## gas-phase ion-pair formation e⁻ + BMe2(hfac) → BMe(hfac)⁺ + CH3⁻ + e⁻, hfac: hexafluoroacetylacetonato
r2SCAN-D4//ωB97X-D3(BJ) results
remark: not checked against measurements
thermochemical threshold energy at 0 K: 9.23 eV

## gas-phase dissociative electron attachment e⁻ + Co(CO)(NO)(CNMe) → Co(NO)(CNMe)⁻ + CO, CNMe: methyl isocyanide
CCSD(T)//ωB97X-D3(BJ) results
remark: not checked against measurements; some of this molecule's thresholds have a large triples correction
thermochemical threshold energy at 0 K: 0.64 eV

## gas-phase dissociative ionization e⁻ + TiH(vinyl)3 → Ti(vinyl)3⁺ + H + 2 e⁻
r2SCAN-D4//ωB97X-D3(BJ) results
remark: not checked against measurements
thermochemical threshold energy at 0 K: 8.56 eV

## gas-phase dissociative ionization e⁻ + YCl2(OSiMe3) → YCl2⁺ + OSiMe3 + 2 e⁻
r2SCAN-D4//ωB97X-D3(BJ) results
remark: not checked against measurements
thermochemical threshold energy at 0 K: 12.16 eV

## gas-phase dissociative electron attachment e⁻ + PtMe2(PMe3) → PtMe(PMe3) + CH3⁻
PBE0-D3(BJ)//ωB97X-D3(BJ) results
remark: not checked against measurements
thermochemical threshold energy at 0 K: 2.49 eV

## gas-phase ion-pair formation e⁻ + W(CO)5(py) → W(CO)4(py)⁻ + CO⁺ + e⁻, py: pyridine
PBE0-D3(BJ)//ωB97X-D3(BJ) results
remark: not checked against measurements
thermochemical threshold energy at 0 K: 14.19 eV

## gas-phase dissociative electron attachment e⁻ + GaBr3(NCMe) → GaBr2(NCMe) + Br⁻, NCMe: acetonitrile
CCSD(T)//ωB97X-D3(BJ) results
remark: not checked against measurements
thermochemical threshold energy at 0 K: 0.54 eV

## dissociative ionization of gaseous Mo(CO)3(NH3) to Mo(CO)3⁺ + NH3 + 2e⁻ by electron impact
CCSD(T)//ωB97X-D3(BJ) results
remark: not checked against measurements
thermochemical threshold energy at 0 K: 9.42 eV

## gas-phase dissociative ionization e⁻ + Ru(NH2)(hfac)(CO)2 → Ru(NH2)(CO)2⁺ + hfac + 2 e⁻, hfac: hexafluoroacetylacetonato
r2SCAN-D4//ωB97X-D3(BJ) results
remark: not checked against measurements; a ground state's spin is unsure
thermochemical threshold energy at 0 K: 11.73 eV

## gas-phase dissociative electron attachment e⁻ + Co(C2Me2)(CO)2(NO) → Co(CO)2(NO)⁻ + MeC≡CMe, C2Me2: 2-butyne
PBE0-D3(BJ)//ωB97X-D3(BJ) results
remark: not checked against measurements
thermochemical threshold energy at 0 K: -0.83 eV

## the gas-phase dissociative electron attachment e⁻ + Zr(NMe2)3(O2CH) → Zr(NMe2)3 + O2CH⁻
ωB97M-V//ωB97X-D3(BJ) results
remark: not checked against measurements
thermochemical threshold energy at 0 K: 2.28 eV

## gas-phase dissociative electron attachment e⁻ + MoCpBr2 → MoCpBr⁻ + Br
CCSD(T)//ωB97X-D3(BJ) results
remark: not checked against measurements
thermochemical threshold energy at 0 K: 2.22 eV

## the gas-phase dissociative ionization e⁻ + MgPh2 → MgPh + Ph⁺ + 2 e⁻
r2SCAN-D4//ωB97X-D3(BJ) results
remark: not checked against measurements
thermochemical threshold energy at 0 K: 10.99 eV

## gas-phase dissociative electron attachment e⁻ + InMe(NEt2) → InMe⁻ + NEt2
CCSD(T)//ωB97X-D3(BJ) results
remark: not checked against measurements
thermochemical threshold energy at 0 K: 0.94 eV

## the gas-phase dissociative ionization e⁻ + Mg(OH)(acac) → Mg(acac)⁺ + OH + 2 e⁻, acac: acetylacetonato
B2GP-PLYP-D3(BJ)//ωB97X-D3(BJ) results
remark: not checked against measurements
thermochemical threshold energy at 0 K: 10.84 eV

## formation of the PCl(NiPr$_2$)⁺/Cl⁻ ion pair in electron collisions with free PCl$_2$(NiPr$_2$) molecules
ωB97M-V//ωB97X-D3(BJ) results
remark: not checked against measurements
thermochemical threshold energy at 0 K: 6.29 eV

## the gas-phase dissociative electron attachment e⁻ + La(NCO)3 → La(NCO)2 + NCO⁻
B2GP-PLYP-D3(BJ)//ωB97X-D3(BJ) results
remark: not checked against measurements
thermochemical threshold energy at 0 K: 1.72 eV

## gas-phase dissociative ionization e⁻ + Cr(CO)4(NMe3) → Cr(CO)3(NMe3)⁺ + CO + 2 e⁻
B2GP-PLYP-D3(BJ)//ωB97X-D3(BJ) results
remark: not checked against measurements; a ground state's spin is unsure
thermochemical threshold energy at 0 K: 8.90 eV

## gas-phase ion-pair formation e⁻ + Te(SMe)2 → Te(SMe)⁻ + SMe⁺ (rearranged) + e⁻
ωB97M-V//ωB97X-D3(BJ) results
remark: not checked against measurements
thermochemical threshold energy at 0 K: 8.03 eV

## gas-phase dissociative electron attachment e⁻ + NbHEt4 → NbEt4 + H⁻
B2GP-PLYP-D3(BJ)//ωB97X-D3(BJ) results
remark: not checked against measurements
thermochemical threshold energy at 0 K: 1.84 eV

## gas-phase DEA to InCl$_2$(hmds) forming InCl$_2$⁻ + hmds, hmds: bis(trimethylsilyl)amido
r2SCAN-D4//ωB97X-D3(BJ) results
remark: not checked against measurements
thermochemical threshold energy at 0 K: -0.14 eV

## the gas-phase ion-pair formation e⁻ + YCl3(NMe3) → YCl2(NMe3)⁺ + Cl⁻ + e⁻
PBE0-D3(BJ)//ωB97X-D3(BJ) results
remark: not checked against measurements
thermochemical threshold energy at 0 K: 7.49 eV

## the gas-phase dissociative ionization e⁻ + SeCl(NEt2) → Se(NEt2) + Cl⁺ + 2 e⁻
PBE0-D3(BJ)//ωB97X-D3(BJ) results
remark: not checked against measurements
thermochemical threshold energy at 0 K: 15.54 eV

## dissociative electron attachment to gas-phase PtBr$_2$(CO)$_2$ yielding Br⁻ and PtBr(CO)$_2$
CCSD(T)//ωB97X-D3(BJ) results
remark: not checked against measurements
thermochemical threshold energy at 0 K: -0.39 eV